gas-phase reaction MoO2BrF + HF → MoO2F2 + HBr
functional: PW6B95-D3(BJ)//ωB97X-D3(BJ)
remark: the same calculation in ωB97M-V missed its lab check on activation energies
activation enthalpy at 298 K (from separated reactants, singlet path): 46.4 kJ/mol

platinum silicide [No. 62], cleavage along the (100) plane, MnP structure, setting with c > a > b, interlayer spacing 0.81 Å at the cut, Si termination on both surfaces
functional: DFT (r2SCAN)
remark: in r2SCAN the structure is unstable, or nearly so, even before it's strained; another cut of this plane is weaker
traction (at a rigid opening of 0.15 Å): 14.9 GPa
traction (at a rigid opening of 0.3 Å): 23.2 GPa
traction (at a rigid opening of 0.45 Å): 26.8 GPa
traction (at a rigid opening of 0.55 Å): 27.3 GPa
traction (at a rigid opening of 0.6 Å): 27.2 GPa
traction (at a rigid opening of 0.8 Å): 24.8 GPa

amorphous In-Ga-Zn-O (In:Ga:Zn = 1:4:1), O atom (bonded to 2 In and 2 Ga; to 1 In and 2 Ga without the defect; 3.33 Å from the defect) at an O vacancy holding one H (charge +1; as H on metal; the missing O was bonded to 1 In, 2 Ga and 1 Zn; nearest metals Ga at 1.8 Å, In at 2.3 Å, Ga at 2.8 Å, Zn at 2.9 Å and Zn at 3.2 Å)
functional: HSE06 on r2SCAN geometries
remark: such values missed their lab check; a learned potential made the glass
quadrupole coupling C_Q of ¹⁷O: 4.09 MHz

the reaction CH3OH* → CH2OH* + H* on Ru(0001) precovered with 11.8 F per nm², 1.02 nm² cell
functional: rev-vdW-DF2
remark: not checked against measurements; the layer rearranges into a higher form than its reference, and a lower one may exist
reaction energy (each species adsorbed separately): 1.28 eV

gas-phase abstraction reaction of SiCl(CH3)3 with GeH3 to give Si(CH3)3 and GeH3Cl
functional: transition-state theory with Eckart tunneling on CCSD(T)//ωB97X-D3(BJ)
remark: this method's rates of abstraction were about tenfold off measurements; its basis overbinds saddles with such heavy atoms, so the barrier is probably too low
log10 of the rate constant in cm³ molecule⁻¹ s⁻¹ (100 °C, high-pressure limit): -30.6
log10 of the rate constant in cm³ molecule⁻¹ s⁻¹ (200 °C, high-pressure limit): -27.0
log10 of the rate constant in cm³ molecule⁻¹ s⁻¹ (300 °C, high-pressure limit): -24.6
log10 of the rate constant in cm³ molecule⁻¹ s⁻¹ (400 °C, high-pressure limit): -22.9

cubic cerium dioxide, Sc on the Ce site (Sc_Ce), charge -1, atom: O with 1 Sc at 2.33 Å and 3 Ce at 2.33 Å, 2.3 Å from the defect
functional: r2SCAN ΔSCF
remark: such values missed their lab check
core-level O 1s binding-energy shift (relative to the perfect crystal): -0.28 eV
initial-state part of the O 1s shift (relative to the perfect crystal): -0.31 eV
final-state (screening) part of the O 1s shift (relative to the perfect crystal): 0.03 eV

vitreous LaAlO3, reaction Al-O + NH3 → Al-NH2 + H-O of one molecule with one Al-O bond, at a representative 1.79 Å Al–O bond, with the attacked Al coordinated by 4 O, and the leaving O by 2 Al and 1 La at 93° and 126° to that bond
functional: transition-state theory on r2SCAN+rVV10
remark: not checked against measurements; a learned potential made the glass; other bonds change too; includes the molecule's move from another atom, where it may react more easily; the attacked bond doesn't fully break; no tunnelling or back reaction
log10 of the prefactor in s⁻¹ (including the zero-point term, 25 °C): 15.5
log10 of the prefactor in s⁻¹ (including the zero-point term, 400 °C): 14.4
log10 of the prefactor in s⁻¹ (including the zero-point term, 900 °C): 14.2

iridium monosilicide [No. 62], Ti diffusion by exchange with a vacancy, substitutional on the Ir site, paired with an Ir vacancy, b < a < c setting
functional: RPBE on r2SCAN geometries
remark: not checked against measurements; an upper bound; activation energies built on it missed their lab check
migration barrier (along [010]): 2.95 eV
upper bound on the migration barrier (within the (001) plane): 3.15 eV
upper bound on the migration barrier (in all three dimensions): 3.41 eV
top of the highest hop in which the guest moves (above the lowest guest-vacancy pair): 2.63 eV

gaseous Fe(chd)(CO)2, name: dicarbonyl(1,3-cyclohexadiene)iron
functional: binary-encounter-Bethe (BEB) theory on G0W0 levels//ωB97X-D3(BJ)
remark: not checked against measurements; a ground state's spin is unsure
electron-impact ionization rate coefficient (Maxwellian electrons, kT = 2 eV): 9.6e-16 m³/s
electron-impact ionization rate coefficient (Maxwellian electrons, kT = 3 eV): 6.1e-15 m³/s
electron-impact ionization rate coefficient (Maxwellian electrons, kT = 5 eV): 3.5e-14 m³/s
electron-impact ionization rate coefficient (Maxwellian electrons, kT = 10 eV): 1.7e-13 m³/s

amorphous In-Ga-Zn-O (In:Ga:Zn = 1:3:2), 36 Ga atoms, defect-free, melt-quenched sample 8
functional: HSE06 on r2SCAN geometries
remark: such values missed their lab check; a learned potential made the glass
mean size of the quadrupole coupling C_Q of ⁷¹Ga (over all): 16.8 MHz
mean size of the quadrupole coupling C_Q of ⁷¹Ga (over the 29 bonded to 4 O): 17.6 MHz
mean size of the quadrupole coupling C_Q of ⁷¹Ga (over the 7 bonded to 5 O): 13.2 MHz

the gas-phase dissociative ionization e⁻ + MnCp(CO)(N2) → Mn(CO)(N2)⁺ + Cp + 2 e⁻
functional: PBE0-D3(BJ)//ωB97X-D3(BJ)
remark: not checked against measurements; a ground state's spin is unsure
thermochemical threshold energy at 0 K: 9.64 eV

aluminum arsenide, Cu on the Al site (Cu_Al), lowest-energy configuration for each charge state
functional: DD-r2SCAN
remark: not checked against measurements
transition level above valence band (-1/-2): 1.22 eV
pressure coefficient of the transition level's height above the valence band (-1/-2): 9 meV/GPa
pressure coefficient of the transition level's depth below the conduction band (-1/-2): -27 meV/GPa

ferroelectric lithium niobate, Cu on the Nb site (Cu_Nb)
functional: DD-RSH-CAM
distance from the Cu atom to its nearest neighbour, O (charge 0): 1.95 Å
displacement of the Cu atom from the lattice site (charge 0): 0.52 Å
distance from the Cu atom to its nearest neighbour, O (charge -3): 1.98 Å
displacement of the Cu atom from the lattice site (charge -3): 0.07 Å
distance from the Cu atom to its nearest neighbour, O (charge -4): 2.07 Å
displacement of the Cu atom from the lattice site (charge -4): 0.17 Å

polar o-Hf0.5Zr0.5O2 with 6.25% of the cations replaced by Gd and 1.56% of the O sites left vacant as compensation, (001) thin film, in-plane biaxial strain +2%, one Hf15Zr15Gd2O63 quasirandom supercell, homogeneous ferroelectric switching with the path passing through the tetragonal polymorph
functional: DFT (LDA)
remark: not checked against measurements; the tetragonal structure is no minimum here, so the path may pass by others
switching barrier: 46.5 meV per formula unit
energy of the reversed state relative to the start, with the dopants left in place: 17.4 meV per formula unit
spontaneous polarization (half the charge switched along c): 45.7 μC/cm²

4H-SiC with SiO2 films on its polar faces, Si atom (bonded to 3 O at 1.61 to 1.81 Å and 1 Si at 2.59 Å; 2.2 Å from the defect's centre; 2.0 Å into the amorphous SiO2 from the interface at the Si face (0001) of 4H-SiC) at an O vacancy with added 2 H (charge +2; 1.2 Å into the amorphous SiO2 from the interface at the Si face (0001) of 4H-SiC) in a stack
functional: r2SCAN ΔSCF on HSE06 geometries
remark: atoms' shifts narrowly missed their lab check; one small model of the interface; the passivant doesn't stay bonded at the defect; the frozen core made Si's shifts 12% too large in test molecules
core-level Si 2p binding-energy shift (relative to the same atom without the defect): 0.69 eV

bilayer of WSiGeN4 (N-Ge-N-W-N-Si-N from the bottom) on WSi2N4 in AbBcBbA AcCbCcA stacking, anion positions in capital letters, lowest plane first, strained to remove the lattice mismatch
functional: HSE06-D3(BJ) on r2SCAN+rVV10 geometries
remark: not checked against measurements; sensitive to the layer spacing, which this method didn't relax
energy relative to AbBcBbA BaAcAaB stacking: 120.29 meV per unit cell

threefold-coordinated As with a dangling bond (bonded to one Al, one Ga and one In) near the interface of Al2O3 on As-terminated (001) In0.5Ga0.5As, 1.1 Å into the In0.5Ga0.5As from interface 1, the upper As-terminated (001) face of In0.5Ga0.5As against Al2O3, total charge 0, reaction: among the atoms of As• + NH3, a step that breaks As-As and N-H and forms As-H and As-N
functional: r2SCAN+rVV10
remark: one path at one site in one model; not checked against measurements
reaction energy (final less initial state): 0.71 eV

calcium fluoride [No. 225], Br on the F site (Br_F)
functional: r2SCAN with HSE06 band edges
remark: a charge may not be stable
zero phonon line (electron capture at charge +1): 7.24 eV
relaxation energy (electron capture at charge +1): 1.87 eV
mean phonon energy (electron capture at charge +1): 45 meV
lower bound on the Huang Rhys factor (electron capture at charge +1): 41.9
classical barrier to nonradiative capture (electron capture at charge +1): 3.85 eV
emission width at 300 K (electron capture at charge +1): 0.81 eV

the first transition state in the aqueous cleavage of the Si-Ge bond of Si(OH)2F-GeH3 (a cluster model of SiGe) by HF2⁻, 3 further explicit waters, etchant at 1 mol/L, associative path; at this point: Si-F forms
functional: ωB97M-V/SMD//B3LYP-D4
Si-Ge Wiberg bond order (bond to the leaving group): 0.88
intrinsic atomic orbital charge on the central Si: 1.62 e
intrinsic atomic orbital charge on the leaving Ge: 0.13 e
Si-F Wiberg bond order (forming bond): 0.16

B substituting for Si at the Σ3 (112)[1-10] symmetric tilt grain boundary in diamond-cubic Si, substituting on the most open Si site, charge -1, one solute atom per 1.45 nm²
functional: DFT (r2SCAN)
remark: not checked against measurements; no finite-size charge correction; its zero is rough, as the thin grains aren't like the bulk
segregation energy from a substitutional site in bulk Si (negative if bound): 0.53 eV

vanadium disilicide [No. 180], self-supporting film (orientation (10-11), thickness 0.41 nm), 9 atomic planes thick, silicon outermost on each side, initially 0.60 Å from the silicon plane beneath, conduction along [1-210] at 300 K, decomposed by atomic-sphere weights
functional: DFT (r2SCAN)
remark: magnetic here, unlike the bulk, perhaps spuriously
share of the ballistic conductance (layer 1 from the top, Si): 2.5 %
share of the ballistic conductance (layer 2 from the top, Si): 2.2 %
share of the ballistic conductance (layer 3 from the top, Si): 1.5 %
share of the ballistic conductance (layer 4 from the top, V/Si): 26.5 %
share of the ballistic conductance (layer 5 from the top, V): 24.4 %
share of the ballistic conductance (layer 6 from the top, V/Si): 35.3 %

(-111) face of bare monoclinic ZrO2, ordered monolayer of the thiol C7H8S (R-SH → RS* + H*, R = benzyl, H* on a surface anion), grafting density 2.25 molecules/nm², 1 per simulation cell
functional: optB88-vdW on rev-vdW-DF2 geometries
remark: this kind of calculation missed its lab check; such changes were mostly too negative
change in work function on coating (the step in the vacuum level, with no band bending): -0.47 eV

wet-etch step in which aqueous HF2⁻ breaks the Ge-Si bond of the SiGe cluster model Ge(OH)F2-SiH3, explicit solvation by 3 further H2O, 1 mol dm⁻³ etchant, associative mechanism as an alternative to the lowest route found
functional: r2SCAN-D4/SMD//B3LYP-D4
remark: this method missed its lab check; rough, as a constrained structure stands in for a saddle; ωB97M-V's barriers for Ge and SiGe are far above those from measured etch rates
Gibbs energy barrier at 25 °C (largest rise from the reactants or any minimum reached first): 149.2 kJ/mol

gaseous MoCp2H, name: bis(cyclopentadienyl)hydridomolybdenum
functional: G0W0@ωB97X-D3(BJ)//ωB97X-D3(BJ)
remark: not checked against measurements
binding energy of occupied level 13 (counted from the highest, with levels of like energy grouped): 17.5 eV
binding energy of occupied level 14 (counted from the highest, with levels of like energy grouped): 17.9 eV
binding energy of occupied level 15 (counted from the highest, with levels of like energy grouped): 22.5 eV
binding energy of occupied level 16 (counted from the highest, with levels of like energy grouped): 26.8 eV

zirconium silicate [No. 141], F on the O site complexed with H at an interstitial site (F_O–H_i), -1 charge state, S = 1/2, symmetry close to C1
functional: DD-PBE0 on HSE06 geometries
net spin on all the F atoms: 0.02 electrons
net spin on all the H atoms: 0.05 electrons
net spin on all the O atoms: 0.17 electrons
net spin on all the Si atoms: 0.03 electrons
net spin on all the Zr atoms: 0.73 electrons

amorphous In-Ga-Zn-O (In:Ga:Zn = 3:2:1), O atom (neighbours Ga at 1.95 Å (which has 4 O), Zn at 2.04 Å (4 O), In at 2.20 Å (5 O), In at 2.29 Å (7 O); 2.91 Å from the defect) at an O vacancy holding one H (charge -1; as H on metal; the missing O was bonded to 1 In, 1 Ga and 2 Zn; nearest metals Ga at 1.8 Å, Zn at 1.8 Å, In at 2.4 Å, Zn at 2.4 Å and Ga at 2.6 Å)
functional: DFT (r2SCAN)
remark: such values missed their lab check; a learned potential made the glass; it may ionize in a larger cell; metals trap two of the electrons, and in HSE06 such forms are almost never as stable as charge +1; the sign means little, as η is near 1
quadrupole coupling C_Q of ¹⁷O: 3.02 MHz
field-gradient asymmetry η: 0.90

bare cubic TaN(100), distorted, Ru atom (bonded to 4 O, and to N of the surface) of intact adsorbed RuO4, coverage 0.65 per nm²
functional: RPBE ΔSCF on r2SCAN+rVV10 geometries
remark: its lab check passed, but had no case like this; the thin slab distorts; the surface is metastable, as it has a lower form; partly dissociated, with a bond stretched by over 18%; may be in another magnetic state; the slab is probably too thin, so it may be 0.4 eV off; its calibration, in a metal, may not carry over; a bond of the surface opens; less sure for a transition metal in a compound
core-level Ru 3d5/2 binding energy (from the Fermi level, calibrated to one measured line): 279.62 eV

aqueous conversion of [Co(C2H4NO2)(OH)(H2O)3]⁺ (octahedral, singlet, ligand bound by 1 amine N and 1 carboxyl O) to [Co(C2H4NO2)(OH)(H2O)3]⁺ (octahedral, quintet, ligand bound by 1 amine N and 1 carboxyl O), ligand, in any protonation state: glycinate
functional: LC-ωPBE-D3(BJ)/SMD//B3LYP-D4 with no outer waters
remark: not checked against measurements
standard Gibbs energy change at 25 °C: 37.3 kJ/mol

amorphous SiO2 at a free-OH density of 1.4 nm⁻², ligand transfer O* + TaF5 → O-TaF4* + F*, which hands F to a top Si atom (originally bonded to 4 O), periodic surface cell, 1.45 nm² in area
functional: transition-state theory on RPBE//r2SCAN+rVV10
remark: not checked against measurements; a higher saddle may lie on the way; a lower path may exist; one patch of a glass that a learned potential made; the barrier may be largely the molecule's release from another site; the site is in a strained three-membered ring; the surface is metastable, as it has a lower form; this method's largest rise lies between other states
log10 of the rate of crossing the barrier in s⁻¹ (from the gas at 1 Torr, per free site, 150 °C): -12.6
log10 of the rate of crossing the barrier in s⁻¹ (from the gas at 1 Torr, per free site, 250 °C): -10.3
log10 of the rate of crossing the barrier in s⁻¹ (from the gas at 1 Torr, per free site, 350 °C): -8.7
log10 of the rate constant of crossing the barrier in s⁻¹ (from the adsorbed state, 150 °C): -1.8
log10 of the rate constant of crossing the barrier in s⁻¹ (from the adsorbed state, 250 °C): 0.8
log10 of the rate constant of crossing the barrier in s⁻¹ (from the adsorbed state, 350 °C): 2.5

amorphous indium-gallium oxide (2:1 In:Ga), O atom (bonded to 3 In and 1 Ga; 2.78 Å from the defect) at an O vacancy holding two H (charge 0; as two H on metals; the missing O was bonded to 1 In and 2 Ga; nearest metals Ga at 1.9 Å, Ga at 2.0 Å, In at 2.5 Å, In at 3.1 Å and In at 3.3 Å)
functional: DFT (r2SCAN)
remark: such values missed their lab check; a learned potential made the glass
quadrupole coupling C_Q of ¹⁷O: 2.66 MHz
field-gradient asymmetry η: 0.63

GaSb [F-43m], recoiling Ga atom, bonded to 4 Sb, 144-atom cell at 0 K, kicked along [-1 0.15 0.55], 46° from pointing at a bonded neighbour, on a line that passes 1.2 Å from the Sb atom 4.9 Å ahead, one trajectory after a recoil of 24.8 eV
functional: DFT (r2SCAN)
remark: not checked against measurements; the atoms were still rearranging at a trajectory's end
energy stored in the relaxed damage: 1.40 eV

Al7BN8 [No. 8], K at an interstitial site (K_i), atomically ordered alloy, each species in equilibrium with its pure elemental phase
functional: r2SCAN with HSE06 band edges
remark: a lower state may be missing; not checked against measurements
formation energy with Fermi level in mid gap: 5.46 eV
most stable charge with Fermi level in mid gap: 1 e